Relaxed structures from a DFT study of a free-standing (111) film of 6 cation layers cut from polar orthorhombic (Pca21) ZrO2; polar axis c, with 1 × (OH⁻ added on the positive face and H⁺ added on the negative face), doped with 1 Ge for Zr per 46 Å² cell

They can include metastable forms, forms that only their symmetry keeps from distorting, and reference structures, such as a clean host or a free molecule. Many lattices were held, and may come from another functional. Learned potentials proposed many of the starting structures, and made any amorphous part.

A film (1 Ge, 2 H, 49 O and 23 Zr atoms), relaxed in r2SCAN+rVV10:
75
Lattice="7.1749 0 0 3.5716 6.3778 0 0 0 32.9" pbc="T T F"
H 5.722 5.345 6.989
O 5.719 4.593 7.593
O 0.759 0.346 8.075
O 8.776 5.733 8.08
O 3.687 2.532 8.25
Zr 3.653 4.904 8.739
Zr 5.291 1.292 8.992
Zr 1.866 1.729 9.014
O 6.935 2.602 9.011
Zr 7.24 4.66 9.112
O 3.39 0.301 9.65
O 9.156 3.753 9.774
O 5.065 4.69 10.11
O 6.394 0.014 10.266
O 4.676 2.059 10.935
O 1.617 1.435 11.031
O 7.287 4.633 11.309
Zr 3.514 0.449 11.8
Zr 5.396 3.702 11.91
Zr 8.883 3.385 11.967
Zr 7.216 0.224 12.084
O 3.376 4.494 12.232
O 7.008 2.295 12.606
O 5.511 5.787 12.775
O 5.188 0.177 12.902
O 2.888 2.008 13.152
O 8.237 4.071 13.93
O 5.204 3.442 14.011
O 7.282 0.277 14.34
Zr 7.076 2.461 14.747
Zr 5.278 5.383 14.944
Zr 8.986 5.721 14.861
Zr 3.61 2.257 15.043
O 3.401 0.129 15.088
O 3.399 4.31 15.584
O 5.481 1.432 15.721
O 1.598 2.179 15.853
O 6.467 4.029 16.125
O 4.666 6.08 16.906
O 8.775 5.476 16.969
O 3.673 2.282 17.305
Zr 3.473 4.479 17.716
Zr 1.803 1.373 17.832
Zr 5.271 1.021 17.904
O 6.974 2.137 18.043
Zr 7.182 4.272 18.003
O 6.959 6.318 18.548
O 9.048 3.467 18.686
O 5.168 4.17 18.804
O 10.075 6.056 19.075
O 4.671 1.676 19.883
O 1.647 1.169 19.973
O 7.24 4.292 20.271
Zr 3.454 0.088 20.667
Zr 5.371 3.368 20.785
Zr 8.835 3.072 20.933
O 3.368 4.134 21.034
Zr 3.577 6.324 20.957
O 6.952 1.963 21.506
O 5.392 5.501 21.614
O 8.741 6.067 21.723
O 2.956 1.618 22.16
O 5.284 3.236 22.848
O 8.194 3.692 22.875
O 7.202 0.065 23.223
Zr 6.994 2.148 23.665
Zr 8.898 5.453 23.7
Zr 4.959 4.878 23.833
Ge 3.208 1.319 23.903
O 6.761 5.892 24.106
O 4.985 1.155 24.303
O 1.678 1.743 24.648
O 3.181 4.46 24.667
O 6.242 3.528 25.135
H 6.729 3.815 25.911

A film (1 Ge, 2 H, 49 O and 23 Zr atoms), relaxed in r2SCAN+rVV10:
75
Lattice="7.1749 0 0 3.5716 6.3778 0 0 0 33" pbc="T T F"
H 5.682 5.364 7.025
O 5.678 4.614 7.63
O 0.718 0.366 8.113
O 8.735 5.754 8.118
O 3.646 2.553 8.288
Zr 3.612 4.924 8.776
Zr 5.25 1.313 9.03
O 6.894 2.623 9.048
Zr 1.825 1.75 9.052
Zr 7.199 4.681 9.15
O 3.349 0.322 9.689
O 9.115 3.774 9.812
O 5.025 4.71 10.146
O 6.354 0.034 10.303
O 4.638 2.08 10.972
O 1.576 1.457 11.07
O 7.246 4.653 11.348
Zr 3.474 0.471 11.84
Zr 5.355 3.725 11.947
Zr 8.844 3.406 12.004
Zr 7.174 0.244 12.121
O 3.337 4.514 12.266
O 6.966 2.316 12.645
O 5.469 5.811 12.813
O 5.147 0.195 12.941
O 2.854 2.032 13.188
O 5.164 3.469 14.05
O 8.201 4.091 13.966
O 7.237 0.295 14.379
Zr 7.032 2.482 14.779
Zr 8.941 5.74 14.904
Zr 5.234 5.406 14.983
O 3.359 0.152 15.129
Zr 3.57 2.285 15.082
O 3.359 4.331 15.638
O 5.435 1.457 15.751
O 1.56 2.193 15.876
O 6.443 4.059 16.153
O 4.627 6.093 16.946
O 8.739 5.501 17.016
O 3.63 2.309 17.355
Zr 1.752 1.397 17.847
Zr 3.432 4.504 17.785
Zr 5.244 1.042 17.936
O 6.936 2.163 18.033
Zr 7.129 4.289 18.035
O 6.916 6.349 18.586
O 8.98 3.488 18.723
O 5.154 4.192 18.834
O 10.049 6.099 19.124
O 4.706 1.693 19.904
O 1.543 1.181 19.977
O 7.171 4.296 20.368
Zr 3.356 0.14 20.664
Zr 5.295 3.379 20.838
O 3.345 4.167 20.885
Zr 8.806 3.097 20.957
Zr 10.707 6.326 21.036
O 5.362 5.554 21.699
O 8.677 6.184 21.698
O 7.031 1.966 21.771
O 2.944 1.744 22.007
O 5.053 3.237 22.897
O 8.522 3.824 23.081
O 3.364 5.757 23.317
Ge 8.728 5.638 23.428
O 6.988 6.029 23.827
Zr 3.396 1.864 23.932
Zr 6.991 2.249 23.918
Zr 5.196 4.972 23.92
O 5.312 1.008 24.326
O 1.528 1.33 24.543
O 6.404 3.722 25.029
O 3.698 3.656 25.124
H 4.114 3.476 25.975

A film (1 Ge, 2 H, 49 O and 23 Zr atoms), relaxed in r2SCAN+rVV10:
75
Lattice="7.1749 0 0 3.5716 6.3778 0 0 0 32.8" pbc="T T F"
H 5.725 5.402 6.979
O 5.727 4.64 7.57
O 0.78 0.392 8.046
O 8.781 5.786 8.062
O 3.691 2.583 8.228
Zr 3.66 4.959 8.72
Zr 5.296 1.347 8.973
Zr 1.872 1.782 8.988
O 6.947 2.649 8.975
Zr 7.243 4.708 9.088
O 3.394 0.35 9.629
O 9.16 3.807 9.756
O 5.073 4.735 10.092
O 6.418 0.064 10.235
O 4.695 2.111 10.906
O 1.62 1.494 11.01
O 7.284 4.671 11.293
Zr 3.515 0.492 11.769
Zr 8.881 3.433 11.941
Zr 5.391 3.758 11.903
Zr 7.221 0.274 12.063
O 3.379 4.54 12.216
O 7.005 2.335 12.602
O 5.508 5.856 12.753
O 5.194 0.222 12.854
O 2.942 2.069 13.104
O 8.252 4.087 13.913
O 5.257 3.552 14.031
O 7.274 0.305 14.341
Zr 7.053 2.505 14.741
Zr 8.982 5.751 14.812
O 3.411 0.154 15.043
Zr 3.581 2.29 15.001
Zr 5.288 5.439 14.979
O 3.408 4.285 15.576
O 5.425 1.552 15.679
O 1.577 2.133 15.773
O 6.574 4.113 16.257
O 8.961 5.647 16.833
O 4.636 6.069 16.898
O 3.538 2.242 17.36
Zr 3.341 4.479 17.677
Zr 5.171 0.988 17.835
Zr 1.648 1.394 17.753
O 6.853 2.167 18.03
Ge 6.914 4.127 18.054
O 8.743 3.59 18.454
O 7.015 6.005 18.472
O 5.151 4.079 18.721
O 10.064 6.068 19.029
O 4.579 1.544 19.836
O 1.629 1.099 19.859
O 7.117 4.151 20.265
Zr 6.972 6.342 20.581
Zr 5.283 3.226 20.73
O 3.295 4.023 20.795
Zr 8.735 2.981 20.869
Zr 3.518 6.224 20.894
O 6.88 1.824 21.477
O 5.334 5.379 21.562
O 8.693 5.958 21.673
O 2.855 1.582 22.023
O 5.114 3.088 22.826
O 8.153 3.58 22.813
O 3.569 6.247 23.185
Zr 8.843 5.366 23.638
Zr 6.955 1.978 23.684
Zr 5.087 4.908 23.691
Zr 3.337 1.882 23.913
O 6.816 5.936 23.968
O 5.211 1.003 24.416
O 3.211 4.027 24.41
O 1.482 1.631 24.675
O 6.202 3.531 25.048
H 6.693 3.816 25.821

A film (1 Ge, 2 H, 49 O and 23 Zr atoms), relaxed in r2SCAN+rVV10:
75
Lattice="7.1749 0 0 3.5716 6.3778 0 0 0 32.8" pbc="T T F"
H 5.667 5.409 6.977
O 5.665 4.655 7.578
O 0.681 0.397 8.092
O 8.701 5.793 8.09
O 3.622 2.597 8.288
Zr 3.582 4.955 8.751
Zr 5.234 1.335 9.003
Zr 1.783 1.793 9.031
O 6.868 2.659 9.004
Zr 7.156 4.716 9.118
O 3.321 0.362 9.67
O 9.069 3.82 9.789
O 5.035 4.734 10.082
O 6.339 0.052 10.284
O 1.528 1.513 11.037
O 4.689 2.074 10.962
O 7.199 4.681 11.36
Zr 3.398 0.508 11.805
Zr 5.318 3.757 11.897
Zr 8.83 3.467 11.994
Zr 7.083 0.269 12.136
O 3.341 4.529 12.139
O 7.041 2.342 12.734
O 5.381 5.909 12.801
O 5.064 0.225 12.953
O 2.867 2.087 13.105
O 5.181 3.524 13.958
O 8.359 4.214 14.058
O 6.982 0.026 14.398
Zr 7.037 2.549 14.804
Ge 8.732 5.872 14.778
O 3.407 0.093 15.03
Zr 3.579 2.284 14.997
Zr 5.153 5.405 14.952
O 5.424 1.48 15.642
O 1.579 2.026 15.738
O 3.591 4.156 15.72
O 6.452 4.05 16.09
O 8.826 5.488 16.695
O 4.681 6.045 16.93
O 3.63 2.194 17.312
Zr 3.474 4.431 17.703
Zr 5.27 0.983 17.787
Zr 1.793 1.336 17.79
O 6.964 2.107 17.93
Zr 7.166 4.259 17.95
O 7.008 6.264 18.503
O 9.004 3.451 18.603
O 5.188 4.114 18.763
O 9.997 6.024 19.01
O 4.69 1.641 19.829
O 1.618 1.097 19.892
O 7.233 4.261 20.232
Zr 3.48 0.082 20.616
Zr 5.377 3.312 20.739
Zr 8.821 3.029 20.866
O 3.367 4.114 20.908
Zr 3.573 6.277 20.884
O 6.957 1.91 21.477
O 5.422 5.447 21.569
O 8.758 6.076 21.696
O 2.93 1.656 22.015
O 5.189 3.15 22.841
O 8.213 3.671 22.807
O 3.647 6.324 23.168
Zr 8.922 5.439 23.643
Zr 7.032 2.058 23.68
Zr 5.165 4.984 23.685
Zr 3.429 1.959 23.92
O 6.892 6.024 23.969
O 5.296 1.075 24.433
O 3.292 4.105 24.415
O 1.569 1.717 24.664
O 6.285 3.614 25.047
H 6.774 3.898 25.823

A film (1 Ge, 2 H, 49 O and 23 Zr atoms), relaxed in r2SCAN+rVV10:
75
Lattice="7.1749 0 0 3.5716 6.3778 0 0 0 32.9" pbc="T T F"
H 5.777 5.435 7.013
O 5.762 4.681 7.614
O 0.833 0.455 8.093
O 8.796 5.866 8.115
O 3.707 2.621 8.291
Zr 3.688 5.031 8.759
Zr 5.294 1.401 9.028
Zr 1.894 1.842 9.073
O 6.954 2.693 9.069
Zr 7.264 4.757 9.154
O 3.409 0.39 9.714
O 9.172 3.876 9.795
O 5.104 4.79 10.119
O 6.485 0.117 10.262
O 4.707 2.122 10.982
O 1.691 1.59 11.118
O 7.303 4.707 11.375
Zr 3.505 0.541 11.862
Zr 5.415 3.781 11.917
Zr 7.207 0.299 12.101
Zr 8.91 3.488 12.06
O 3.41 4.561 12.236
O 7.031 2.312 12.66
O 5.47 5.958 12.796
O 5.187 0.174 12.882
O 3.023 2.132 13.348
O 5.405 3.668 13.937
O 8.238 4.101 13.975
O 7.162 0.273 14.457
Zr 6.964 2.507 14.763
Zr 8.853 5.783 14.848
Zr 5.194 5.394 14.946
O 3.305 0.201 15.14
Ge 3.362 2.156 15.152
O 5.202 1.608 15.573
O 3.463 4.03 15.57
O 1.597 2.118 15.815
O 6.502 4.089 16.133
O 8.806 5.485 16.932
O 4.582 5.978 16.932
O 3.567 2.18 17.371
Zr 3.421 4.368 17.7
Zr 1.725 1.281 17.825
Zr 5.199 0.986 17.895
O 6.913 2.059 17.898
Zr 7.123 4.226 18.012
O 6.911 6.24 18.564
O 8.955 3.407 18.672
O 5.122 4.05 18.796
O 10.007 5.999 19.082
O 1.56 1.083 19.948
O 4.652 1.597 19.885
O 7.164 4.229 20.291
Zr 3.406 0.051 20.68
Zr 5.312 3.292 20.805
Zr 8.764 3.002 20.922
Zr 3.512 6.252 20.943
O 3.313 4.078 20.983
O 6.894 1.885 21.539
O 5.361 5.418 21.628
O 8.692 6.042 21.752
O 2.876 1.625 22.07
O 5.132 3.126 22.903
O 8.156 3.64 22.87
O 3.585 6.297 23.241
Zr 6.972 2.03 23.742
Zr 8.859 5.41 23.701
Zr 5.101 4.957 23.752
Zr 3.367 1.933 23.98
O 6.83 5.993 24.027
O 5.23 1.05 24.492
O 3.231 4.073 24.479
O 1.51 1.687 24.725
O 6.224 3.586 25.111
H 6.714 3.869 25.887

A film (1 Ge, 2 H, 49 O and 23 Zr atoms), relaxed in r2SCAN+rVV10:
75
Lattice="7.1749 0 0 3.5716 6.3778 0 0 0 32.7" pbc="T T F"
H 5.745 5.683 6.981
O 5.626 4.947 7.593
O 8.906 5.82 7.944
O 3.528 2.312 8.087
O 0.81 0.867 8.238
Zr 3.669 5.347 8.678
Zr 5.183 1.435 8.95
Zr 7.317 4.718 9.012
Ge 2.115 1.755 9.079
O 6.381 2.971 9.222
O 3.376 0.29 9.564
O 9.074 3.582 9.557
O 6.191 0.086 10.209
O 4.789 5.024 10.236
O 1.636 1.423 10.856
O 4.416 2.154 10.867
O 7.317 4.672 11.155
Zr 3.503 0.426 11.738
Zr 5.396 3.7 11.739
Zr 8.861 3.34 11.85
Zr 7.254 0.154 11.937
O 3.291 4.484 12.225
O 6.995 2.258 12.404
O 5.537 5.721 12.686
O 5.18 0.22 12.803
O 2.744 1.945 13.079
O 5.181 3.364 13.825
O 8.148 4.059 13.781
O 7.298 0.247 14.172
Zr 7.062 2.404 14.576
Zr 8.992 5.675 14.707
Zr 5.277 5.316 14.807
Zr 3.599 2.203 14.911
O 3.389 0.083 14.977
O 3.39 4.263 15.425
O 5.485 1.37 15.575
O 1.569 2.159 15.72
O 6.417 3.958 15.982
O 8.76 5.408 16.809
O 4.635 6.032 16.757
O 3.665 2.237 17.148
Zr 3.456 4.424 17.572
Zr 5.262 0.961 17.742
Zr 1.786 1.322 17.672
O 6.955 2.087 17.906
Zr 7.165 4.217 17.854
O 6.953 6.274 18.392
O 9.033 3.403 18.534
O 5.152 4.126 18.663
O 10.034 5.999 18.927
O 4.663 1.635 19.719
O 1.606 1.079 19.799
O 7.223 4.253 20.112
Zr 3.453 0.069 20.513
Zr 5.364 3.308 20.639
Zr 8.814 3.011 20.762
O 3.358 4.101 20.844
Zr 3.574 6.265 20.8
O 6.94 1.903 21.372
O 5.422 5.426 21.478
O 8.742 6.074 21.591
O 2.913 1.638 21.917
O 5.177 3.135 22.742
O 8.189 3.666 22.703
O 3.64 6.315 23.072
Zr 8.906 5.428 23.535
Zr 7.019 2.048 23.58
Zr 5.152 4.966 23.593
Zr 3.416 1.946 23.822
O 6.878 6.01 23.879
O 5.284 1.063 24.332
O 3.278 4.093 24.313
O 1.556 1.714 24.565
O 6.267 3.598 24.954
H 6.766 3.89 25.719

A film (1 Ge, 2 H, 49 O and 23 Zr atoms), relaxed in r2SCAN+rVV10:
75
Lattice="7.1749 0 0 3.5716 6.3778 0 0 0 32.2" pbc="T T F"
H 1.527 0.423 6.988
O 5.272 4.995 7.093
O 9.079 5.89 7.287
O 1.107 1.204 7.414
O 3.694 2.63 7.723
Zr 3.468 4.843 8.126
Zr 5.293 1.265 8.369
Zr 6.741 4.703 8.379
Ge 2.242 1.905 8.583
O 6.53 2.78 8.56
O 3.394 0.371 8.94
O 9.068 3.657 9.076
O 6.354 0.001 9.604
O 4.95 4.876 9.582
O 1.648 1.463 10.3
O 4.549 2.082 10.36
O 7.242 4.668 10.636
Zr 3.499 0.436 11.177
Zr 8.813 3.397 11.309
Zr 5.375 3.694 11.255
Zr 7.235 0.196 11.41
O 3.312 4.489 11.603
O 6.994 2.267 11.916
O 5.485 5.778 12.146
O 5.18 0.177 12.245
O 2.775 1.982 12.527
O 5.171 3.41 13.336
O 8.157 4.075 13.27
O 7.262 0.265 13.673
Zr 7.046 2.434 14.079
Zr 8.966 5.705 14.197
Zr 5.252 5.358 14.291
O 3.372 0.111 14.439
Zr 3.569 2.237 14.379
O 3.365 4.292 14.916
O 5.453 1.406 15.054
O 1.557 2.172 15.199
O 6.415 4 15.47
O 4.626 6.059 16.247
O 8.741 5.447 16.303
O 3.642 2.266 16.638
Zr 3.438 4.455 17.06
Zr 5.241 0.998 17.231
Zr 1.77 1.352 17.166
Zr 7.145 4.253 17.345
O 6.938 2.117 17.383
O 6.934 6.307 17.887
O 9.012 3.437 18.022
O 5.134 4.154 18.152
O 10.02 6.034 18.416
O 4.648 1.666 19.21
O 1.587 1.115 19.291
O 7.203 4.286 19.605
Zr 3.435 0.102 20.007
Zr 5.345 3.341 20.131
Zr 8.795 3.046 20.254
O 3.339 4.134 20.334
Zr 3.554 6.299 20.289
O 6.922 1.936 20.864
O 5.401 5.46 20.968
O 8.724 6.106 21.082
O 2.895 1.672 21.408
O 5.159 3.169 22.233
O 8.171 3.698 22.195
O 3.621 6.348 22.564
Zr 8.888 5.461 23.027
Zr 7 2.081 23.071
Zr 5.133 5 23.084
Zr 3.397 1.98 23.313
O 6.859 6.044 23.368
O 5.264 1.096 23.823
O 3.259 4.126 23.804
O 1.537 1.746 24.055
O 6.249 3.632 24.444
H 6.746 3.922 25.212

A film (1 Ge, 2 H, 49 O and 23 Zr atoms), relaxed in r2SCAN+rVV10:
75
Lattice="7.1749 0 0 3.5716 6.3778 0 0 0 32.8" pbc="T T F"
H 5.579 5.295 7.021
O 6.413 4.83 7.172
O 3.588 2.111 7.947
O 0.805 0.048 8.139
O 8.982 5.781 8.11
Zr 1.839 1.592 8.849
Zr 5.178 1.398 8.871
O 6.979 2.541 8.85
Zr 7.281 4.641 8.886
Ge 3.336 5.237 9.099
O 3.386 0.215 9.609
O 2.119 3.78 9.619
O 4.881 4.547 9.828
O 6.315 0.073 10.314
O 4.613 2.061 10.83
O 1.597 1.439 10.913
O 7.223 4.567 11.163
Zr 3.507 0.428 11.692
Zr 5.328 3.728 11.743
Zr 8.863 3.387 11.841
Zr 7.231 0.285 12.088
O 3.35 4.519 12.12
O 6.98 2.312 12.52
O 5.495 5.785 12.662
O 5.16 0.196 12.837
O 2.841 2.011 13.045
O 8.218 4.082 13.821
O 5.168 3.45 13.886
O 7.268 0.287 14.265
Zr 7.043 2.489 14.651
Zr 5.256 5.371 14.849
Zr 8.949 5.723 14.769
Zr 3.579 2.267 14.925
O 3.365 0.135 14.996
O 3.374 4.316 15.488
O 5.449 1.443 15.617
O 1.568 2.192 15.75
O 6.439 4.039 16.024
O 4.644 6.076 16.813
O 8.745 5.481 16.873
O 3.645 2.295 17.205
Zr 3.446 4.484 17.625
Zr 1.776 1.38 17.72
Zr 5.245 1.033 17.793
O 6.947 2.149 17.933
Zr 7.155 4.286 17.916
O 6.941 6.338 18.454
O 9.016 3.469 18.586
O 5.144 4.176 18.713
O 10.032 6.068 18.978
O 4.659 1.697 19.777
O 1.594 1.148 19.853
O 7.209 4.317 20.17
Zr 3.44 0.136 20.572
Zr 5.351 3.372 20.697
Zr 8.802 3.077 20.817
O 3.347 4.166 20.895
Zr 3.561 6.332 20.851
O 6.929 1.969 21.43
O 5.407 5.493 21.532
O 8.731 6.137 21.646
O 2.903 1.706 21.972
O 5.165 3.202 22.799
O 8.179 3.73 22.76
O 0.055 0.003 23.13
Zr 7.007 2.113 23.637
Zr 5.139 5.033 23.649
Zr 8.894 5.493 23.591
Zr 3.404 2.013 23.878
O 6.865 6.077 23.931
O 5.27 1.129 24.388
O 3.265 4.158 24.37
O 1.544 1.778 24.622
O 6.256 3.665 25.009
H 6.75 3.953 25.779
